Simulation summary

According to r2SCAN meta-GGA, the (120) facet of PbHg₁₀Ge₄Te₂₀ in I-4 has a surface formation energy of 0.22 J m-2.
At the r2SCAN meta-GGA level, Sc2SbAs in P4/nmm shows a ρ of 5.17 g cm⁻³, an energy above the convex hull of competing phases of 37 meV atom⁻¹, a cohesive energy of 4.69 eV atom⁻¹ and a N(E_F) of 0.14 per eV per atom.
According to r²SCAN+U, NiGe(OH)₆ in P2₁ (species: H2O) has an average H₂O desorption energy for complete release of 0.71 eV per molecule and a maximum mass loss as H₂O of 23.2 %.
According to r²SCAN+rVV10, BaSn₂P₂ in R-3m has a shear modulus of 35 GPa and a Young modulus of 84 GPa.
According to r²SCAN+D4, HfGeSe₃ in R-3 has a V/N of 25.2 Å3/atom.
At the r2SCAN meta-GGA level, Sc₆SeO₁₂ in R-3 shows a shear modulus of 87 GPa and a Young modulus of 225 GPa.
According to an optimally tuned hybrid (PBE-based, with a spin-orbit correction), hafnium pyroarsenate in P2₁/c has a calculated direct–fundamental bandgap difference (optimally tuned hybrid functional) of 0.00 eV.
At the the study of a defect (r²SCAN+rVV10, against HSE06's band edges) level, Hᵢ in 2H-LiTaS₂ shows a defect formation energy at mid-gap under the most favorable growth conditions of 1.58 eV and a defect formation energy of interstitial hydrogen in the +1 charge state for E_F at the top of the valence band of 0.94 eV.
According to r²SCANh, TaPtAl in F-43m has a magnetization M of 0.00 Bohr magnetons per atom.
At the r2SCAN meta-GGA level, LaNi₂Zn₅ in Immm shows a V/N of 16.2 Å3/atom.
At the rev-vdW-DF2 level, PoS₂ in P-3m1 shows a V/N of 26.1 Å3/atom.
At the r2SCAN meta-GGA level, Fe₁₄Pd₄₄BeSi in Pm shows a V/N of 14.3 Å3/atom.